Computed values

compound & symmetry & system & functional & remark & result \\
\hline
sphalerite-structure AlN:In (16.7 at.% of cations) & - & stress-free, one quasi-random Al40In8N48 cell & r2SCAN+rVV10 & the same calculation in HSE06 missed its lab check & calculated bandgap energy (counting any defect levels) 3.2 eV \\
gas-phase dissociation InCl(OEt) → In(OEt) + Cl & - & - & r2SCAN-D4//ωB97X-D3(BJ) & not checked against measurements & 0 K bond dissociation energy 2.26 eV \\
gaseous WOF2 & - & name: difluorooxotungsten & ωB97X-D3(BJ) & - & r(W-O) 1.669 Å; center–ligand internuclear distance R(W–F) 1.839 Å; ∠F–W–F 132 °; F–W–O valence angle 114 ° \\
the reaction Rh(chd)* → Rh(cyclo[CH2CHCHCHCHCH])* + H* on Rh(111) & - & chd: 1,3-cyclohexadiene & rev-vdW-DF2 & - & d(C–H) at the transition state for the bond being cleaved 1.18 Å; ν‡ (magnitude of the imaginary frequency, fixed slab) 210 1/cm; transition-state net Bader charge of the adsorbate 0.14 e; ZPVE correction to the forward barrier height -0.11 eV \\
monoclinic indium gallium zinc oxide (InGaZnO$_{4}$) & P2/m, no. 10 & silver replacing gallium, with its cations ordered, in its lowest form at each charge & DD-r2SCAN & not checked against measurements & relaxation volume in charge state 0 6.5 Å3; rate of change of formation energy with (001) in-plane biaxial tensile strain at charge 0 -171 meV/%; strain coefficient of the formation energy for uniaxial stress along [100], tension positive, charge state q = 0 -46 meV/% \\
elementary step CH$_{3}$OH* → CH$_{3}$* + OH* on Mo(110) at an F precoverage of 7.1 nm⁻² & - & 1.12 nm² cell & rev-vdW-DF2 & this method missed its lab check on clean surfaces' barriers; the barrier may be too high, as the path starts above the reactants' lowest state; the layer rearranges into a higher form than its reference, and a lower one may exist & activation energy (E$_{a}$) relative to the adsorbed reactant state 1.35 eV; apparent activation energy relative to the gas-phase reactant 0.43 eV; ΔΔE_TS (covered − clean, each vs. gas phase) 0.24 eV \\
a-InGaZnO (In:Ga:Zn = 1:3:2) & - & Zn atom (neighbours O at 1.88, 1.91 and 2.20 Å; nearest metal Ga at 2.74 Å; 4.56 Å from the defect) at an O vacancy holding one H (charge 0; as H on metal; the missing O was bonded to 3 Ga; nearest metals Ga at 1.9 Å, Ga at 1.9 Å, Ga at 2.5 Å, Ga at 3.3 Å and Ga at 3.3 Å) & HSE06 on r2SCAN geometries & not checked against measurements; a learned potential made the glass; the isotropic part lacks core polarization; this form is never the stable one in HSE06 & A$_{iso}$(⁶⁷Zn) 173 MHz; principal ⁶⁷Zn HFCC (smallest in magnitude) 162 MHz; principal value of A(⁶⁷Zn) with the second-largest magnitude 167 MHz; principal ⁶⁷Zn hyperfine coupling constant of largest magnitude 191 MHz \\
Ta-doped 2H-WS$_{2}$ (P63/mmc, 12.5% of W sites substituted, 2.3×10²¹ cm⁻³) & - & bulk layered crystal, periodic array of neutral dopants, at the undoped r2SCAN+rVV10 lattice, no spin-orbit coupling & HSE06 on r2SCAN+rVV10 geometries & not checked against measurements & centre of the Ta d level in the conduction band measured from the top of the valence band 3.22 eV; minimum energy E$_{min}$ of the Ta d-derived band in the CB (vs. VBM) 3.10 eV; energy above the valence band edge of the top of the Ta d level in the conduction band 3.37 eV; fractional occupation of the Ta d level in the conduction band 0.0 %; Ta character of the Ta d level in the conduction band 35 % \\
diamond cubic Si & Fd-3m & Au on Si's site next to interstitial O, charge 0, spin 1/2, about Cs symmetry, nucleus: Si with 4 Si at 2.35 to 2.36 Å, 2.36 Å from the atom with the most spin, mean of 2 alike & DD-PBE0 on HSE06 geometries & - & net unpaired spin inside the atomic Voronoi polyhedron 0.040 electrons \\
decomposition of adsorbed acetylacetonate to CH$_{3}$C(O)CHC(CH$_{2}$)O* and H* over Ru(10-15) & - & acac: acetylacetonate & rev-vdW-DF2 & - & d(C–H) at the transition state for the bond being cleaved 1.43 Å; ν‡ (magnitude of the imaginary frequency, fixed slab) 779 1/cm; transition-state net Bader charge of the adsorbate -0.88 e; ZPVE correction to the forward barrier height -0.15 eV \\
tetragonal (P4mm) PbTiO$_{3}$(001) sandwiched between RuO$_{2}$-terminated SrRuO$_{3}$(001) electrodes under short-circuit conditions & - & 13 cation planes thick, ending in PbO, cubic perovskite SrRuO3 strained to fit the film, abrupt single-domain model & PBEsol with a finer k-mesh on r2SCAN+rVV10 geometries & the same calculation in r2SCAN+rVV10 missed its lab check; a band edge is near the Fermi level in r2SCAN+rVV10, so carriers may spill into the film; includes any change in the interface's bonding & Φ$_{n}$(P away from electrode) − Φ$_{n}$(P toward electrode) 0.93 eV \\
bare Cu(111) surface & - & ordered monolayer of the thiol C11H22S (R-SH → RS* + ½ H2, R = undec-10-enyl), 3.64 molecules per nm², 1 per cell & optB88-vdW on rev-vdW-DF2 geometries & not checked against measurements; noisy by about 0.05 eV & substrate work function before coating 5.08 eV \\
gas-phase dissociation Si(OH)2(OMe) → Si(OH)2 + OCH3 & - & - & r2SCAN-D4//ωB97X-D3(BJ) & not checked against measurements & 0 K bond dissociation energy 2.93 eV \\
amorphous Ta$_{2}$O$_{5}$ with 4.7 OH per 100 Å² of surface & - & reaction O-H* + HfCl4 → O-HfCl3* + HCl at a full inhibitor layer of aniline (bound by aniline + OH* → C6H6N* + H2O; 3.9 per nm²), less one molecule per cell,, 1.27 nm² cell, gas at 10 Pa & transition-state theory on r2SCAN+rVV10 & not checked against measurements; one patch of a glass that a learned potential made; the slab has a lower form; with estimated vibrations & Arrhenius E$_{a}$ of the reaction from the adsorbed state at 250 °C 0.86 eV; log10 of the pre-exponential factor for the reaction from the adsorbed state in s⁻¹ at 250 °C 13.1; log10 of the surface reaction rate constant relative to the adsorbed state, k in s⁻¹, T = 250 °C 4.8; log10 of the rate constant of the reverse reaction in s⁻¹ at 250 °C 8.6; base-10 logarithm of the reactive sticking coefficient, 250 °C -2.0 \\
tetragonal HfSiO$_{4}$ & I4$_{1}$/amd, no. 141 & aluminum replacing silicon, net spin 2 μB at charge +1 and 1 μB at charge 0 & DD-r2SCAN & the same atoms are lower as another defect & ΔQ in the one-dimensional configuration coordinate diagram (+1/0) 3.07 amu^½ Å; max. atomic displacement, +1/0 0.19 Å \\
(La, Al) co-substituted perovskite CaTiO$_{3}$ (4 La on Ca sites and 4 Al on Ti sites per 8 formula units) & - & one quasi-random cell, stress-free, space group P1, pseudocubic axes a ≤ b ≤ c & PBEsol on r2SCAN+rVV10 geometries & not checked against measurements & mean Born effective charge Z*$_{aa}$ of Ca 2.59 e; mean Born effective charge Z*$_{bb}$ of Ca 2.68 e; average Born effective charge of Ca along the c axis 2.65 e; mean Born effective charge Z*$_{aa}$ of La 4.16 e; mean Born effective charge Z*$_{bb}$ of La 4.24 e; average Born effective charge of La along the c axis 4.27 e \\
α-cristobalite SiO2(101) with 4.9 single silanols per nm² & - & reaction Sn-O-H* + HfCl4 → Sn-O-HfCl3* + HCl (next cycle's ligand exchange; following O-H* + SnCl4 → O-SnCl3* + HCl and then O-SnCl3* + H2O → O-SnCl2(OH)* + HCl and then O-SnCl2(OH)* + H2O → O-SnCl(OH)2* + HCl and then O-SnCl(OH)2* + H2O → O-Sn(OH)3* + HCl; the grafted Sn is bonded to one O and one OH of the surface), 1.63 nm² cell & r2SCAN+rVV10 & - & Hf-O internuclear distance across the new bond in the optimized product structure 1.90 Å \\
NH$_{3}$ attack on a Si(OSiH$_{3}$)$_{2}$F-OSiH$_{3}$ cluster representing SiO$_{2}$ with Si–O bond rupture in aqueous medium & - & 3 further explicit waters, etchant at 1 mol/L, associative path & LC-ωPBE-D3(BJ)/SMD//B3LYP-D4 & this method missed its lab check; the vibrations don't confirm a saddle & G(TS4) − G(separated reactants) for Si-O cleavage at 25 °C 70.6 kJ/mol \\
gaseous MoOBr3 & - & 10 Pa in 100 Pa of N2 & unimolecular rate theory on CCSD(T)//PBE0-D3(BJ) & the same calculation in ωB97M-V missed its lab check on main-group rates & upper bound on the total one-step unimolecular decomposition rate constant, as log10(k/s⁻¹), at 100 °C -20.4; upper bound on the total one-step unimolecular decomposition rate constant, as log10(k/s⁻¹), at 200 °C -13.1; upper bound on the total one-step unimolecular decomposition rate constant, as log10(k/s⁻¹), at 300 °C -8.6; upper bound on the total one-step unimolecular decomposition rate constant, as log10(k/s⁻¹), at 400 °C -5.4; T at which k$_{uni}$,max = 0.01 s⁻¹ (upper bound, all one-step unimolecular decomposition channels) 570 °C \\
GaMe3 adsorbed on hydroxylated monoclinic HfO2(-111), with 2.3 terminal OH, 2.3 bridging OH and 2.3 H2O per nm² & - & coverage 0.76 per nm², intact & RPBE-D3//r2SCAN+rVV10 & not checked against measurements; a bond of the surface opens & E$_{ad}$ (negative values indicate attraction to the surface) -0.75 eV \\
rutile SnO2 & P42/mnm & vacancy of O next to a vacancy of Sn, charge -1, spin 1/2, about C1 symmetry, nucleus: Sn with 6 O at 2.06 to 2.09 Å, 3.58 Å from the atom with the most spin & DD-PBE0 on HSE06 geometries & - & net unpaired spin inside the atomic Voronoi polyhedron -0.001 electrons \\
a-InGaZnO (In:Ga:Zn = 2:2:1) & - & O atom (bonded to 2 In and 1 Ga at 1.87 to 2.15 Å), defect-free, quenched sample 8 & LAK on r2SCAN geometries & such values missed their lab check; a learned potential made the glass & C_Q(¹⁷O) 4.53 MHz \\
clean W(110) surface & - & bis(cyclopentadienyl)dihydridomolybdenum adsorbed, 1.13 nm² cell & optB88-vdW//r2SCAN+rVV10 & not checked against measurements; the adsorbed molecule has a nearly broken bond & molecular E$_{ads}$, negative for exothermic adsorption -4.62 eV \\
OH⁻-mediated Ge–Si bond scission in the SiGe model cluster GeH(SiH$_{3}$)$_{2}$-SiH$_{3}$ in water & - & 3 further explicit waters, etchant at 1 mol/L, direct path with no adduct & LC-ωPBE-D3(BJ)/SMD//B3LYP-D4 & this method missed its lab check; the change with temperature is unreliable; ωB97M-V's barriers for Ge and SiGe are far above those from measured etch rates & log10 of the per-bond transition state theory rate in s⁻¹ at 80 °C in 1 M etchant -9.3 \\